| formula | space group | system | method | electronic DOS in a window of about ±0.4 eV centered on the Fermi energy [states/eV per atom] |
|---|---|---|---|---|
| MgYSc4Se8 | R3m | neutral Se vacancy (next to 4 Sc), 28-atom cell | mBEEF | 0.616 |